Simulation summary

| formula | symmetry | system | theory | average volume per atom [A^3/atom] |
|---|---|---|---|---|
| W8Hg | I4/mmm | - | r2SCAN+SOC | 16.4 |
| K2AgTlI4 | P2/m | - | rVV10 | 39.6 |
| BaSrAu4 | P6/mmm | - | PET-OMat-S (machine-learned potential) | 27.8 |
| Sc₆Cu₄AlIn | #139 | - | r2SCAN | 18.3 |
| ReSn₄ | #139 | - | PET-OMat-S (machine-learned potential) | 25.7 |
| Cs₂Na₂ZrS₃Se | #1 | - | AM05 | 38.7 |
| B2BrI5 | Pm | at 6 GPa | HSE06+D3 | 27.7 |
| Ru₃Ir | #25 | - | BLYP | 14.6 |
| WTaNbAl9 | Fmm2 | - | r2SCAN+SOC | 15.4 |
| Al4Te3SeAt4 | P1 | at 0.5 GPa | LDA | 33.6 |
| LaIrIn₅ | #123 | - | HISS+SOC | 23.9 |
| CdNiC2O6 | R-3 | +1% biaxial strain in the (0001) plane | r2SCAN | 10.2 |
| CaZrP₂O₈ | #164 | - | PBEsol | 13.1 |
| CdHg₃Zn₂S₆ | #156 | - | Stillinger-Weber (force field) | 23.2 |
| In₂PSb | #160 | at 3 GPa | PBEsol | 28.3 |
| Ti₂CuAg₃ | #187 | (11-20) biaxial strain, ε = +1.5% | vdW-DF-cx | 16.0 |